DFT results

[r2SCAN+rVV10] Ca₄GaSi₃ in Pmm2: a-axis plasma frequency = 2.60 eV, plasma frequency for light polarized along b = 3.35 eV, plasma frequency ω_p along c = 0.66 eV, intraband plasma frequency maximised over crystal directions = 3.35 eV
[DFT-r2SCAN] C38-type manganese aluminum germanide: net magnetization = 0.80 μB/atom [observed: saturation moment per atom 0.567 μB (Cu2Sb type, spontaneous moment)]
[DFT-HSE06] Zr3TiO8 in I-42m: computed E_g (direct) = 5.26 eV, ρ = 5.67 g cm⁻³, energy relative to the most stable decomposition products = 34 meV atom⁻¹
[r2SCAN with the coupling to phonons] CaP₂Pd₄ in P4₂/mnm: r2SCAN electronic specific heat coefficient γ, including any spin-orbit correction = 12.88 mJ/(mol K²)
[DFT-r2SCAN] KCu4Se3 in P4/mmm: lowest principal value of ρ_e-ph at 300 K from the r2SCAN functional = 60.45 uOhm cm
[DFT-r2SCAN] Y5GeS4 in I4/m, (001) surface: electron work function = 2.56 eV
[DFT-r2SCAN] La₃SbSe₂ in Immm: ρ = 6.25 g cm⁻³, energy relative to the most stable decomposition products = 8 meV atom⁻¹, Fermi-level density of states = 0.49 per eV per atom
[DFT-r2SCAN] Ge₂NiPd (111̄) in P2₁/m, without spin polarization: electron work function = 4.67 eV
[r2SCAN+U] Ca₃MnO₄ in C2/m: mean atomic volume = 13.0 Å³ per atom
[DFT-HSE06] Mg₂PSb₃Si₂ in C2: computed energy band gap = 1.39 eV
[DFT-PBEsol] AlNTi₃ in Pm3̄m: net magnetization = 0.00 μB/atom
[DFT-HSE06] C₃N₈O₆ in P2₁2₁2: computed E_g (direct) = 3.95 eV
[r2SCAN, from the optical spectrum] Al₂BFe₅ in I4/mcm: intraband plasma frequency = 2.99 eV
[DFT-r2SCAN] Ca₂GePd₂ in Fdd2: 300 K resistivity of 8-nm-wide square nanowires from r2SCAN, corrected for spin-orbit interaction where applicable = 84.1 uOhm cm, electron transport relaxation time τ_tr at 300 K (Drude model, r2SCAN, incl. any SOC correction) = 19.9 fs, phonon-limited resistivity at 77 K from the Ziman formula (r2SCAN, including any spin-orbit correction) = 14.35 uOhm cm, r2SCAN plasma energy including any spin-orbit correction = 1.82 eV, phonon-limited TCR at 300 K (r2SCAN, including any SOC correction) = 0.349 % per K, r2SCAN electrical resistivity anisotropy ratio (max/min, including any SOC correction) = 5.05
[isotropic Eliashberg theory in r2SCAN] N₄Ti₆Zn in Cmcm: superconducting critical temperature T_c (isotropic Migdal–Eliashberg, r2SCAN, with any spin–orbit coupling correction) = 0.6 K
[G0W0@r2SCAN (with r2SCAN's spin-orbit coupling added)] Mg₃MoN₄ in Pmn2₁: computed min. direct gap (G0W0, incl. SOC) = 4.78 eV, smallest vertical gap minus band gap by single-shot GW including spin-orbit effects = 0.06 eV
[r2SCAN, for the best-conducting or the mean polarisation] Cu₈Mn in I4/mmm (remark: above a zero of ε1 at 4.57 eV that is too damped to count): E_pl of the lowest plasmon mode (best-conducting or average polarization) = 10.71 eV
[DFT-HSE06] In2TeO6 in P321: ε_s = 11.2
[DFT-r2SCAN] HgMgO₂ (011̄2) in R3̄m: surface energy σ = 0.51 J/m^2
[r2SCANh] Bi12HfO20 in I23: mean atomic volume = 16.3 Å³ per atom
[Boltzmann equation in the hybrid HSE06] MgHg2Te3 in Cc, temperature: 300: orientationally averaged κ_ph at T = 300 K from the BTE with HSE06 force constants = 0.96 W/(m·K), average fractional linewidth Γ/ω at T = 300 K from the HSE06 phonon BTE = 4.96 %
[DFT-r2SCAN] B₂Fe₄MnSi in I4/mcm: spectral bandwidth of optical hyperbolicity = 0.00 eV, CIELAB chroma = 5, L* = 78.6, CIE a* = 0.00, CIELAB b* = 5, second-largest principal plasma energy ħω_p as a fraction of the largest = 1
[PBE0, of the electrons alone, at long wavelengths] F₇PbTa in P2₁/m: birefringence magnitude = 0.033, index of refraction (n) = 1.630
[r2SCAN+rVV10] Bi₄Sr₃Zn₂ (001) in C2/m: surface energy σ = 0.54 J/m^2
[r2SCAN+rVV10] beta-hafnium molybdate: mean atomic volume = 12.7 Å³ per atom
[DFT-HSE06] SeTe₂Zn₃ in Cc: computed energy band gap = 2.23 eV
[r2SCAN+rVV10] Cd₅OS₄ in I4̄m2: computed energy band gap = 1.17 eV
[perturbation theory (r2SCAN)] wurtzite-derived orthorhombic zinc tin nitride in Pna2₁: ε_∞ used in AMSET = 7.6
[DFT-r2SCAN] SrZrSi2O7 in P21/c: electronic contribution to the dielectric constant = 3.09
[DFT-r2SCAN] Ag₂CdGeTe₄ in I4̄: r2SCAN phonon thermal conductivity in the a direction at 300 K from Boltzmann transport theory = 1.08 W/(m·K), component of the lattice thermal conductivity tensor along b at 300 K (DFT-r2SCAN, BTE) = 1.08 W/(m·K), lattice thermal conductivity along the c axis at 300 K (BTE, r2SCAN) = 1.11 W/(m·K), phonon mean free path at 50% cumulative lattice thermal conductivity at 300 K (BTE, r2SCAN) = 61.5 nm, κ_L (avg., isotopically pure, 300 K, r2SCAN-BTE) = 1.10 W/(m·K), 4-phonon to total scattering rate ratio for heat-carrying modes (phonon BTE, r2SCAN, 300 K) = 27.4 %
[DFT-r2SCAN] N₆Sr₇Ti in Pbcn: heat of formation = -0.98 eV per atom
[r2SCANh] GaO₃Rb₃ in C2/m: heat of formation = -1.72 eV per atom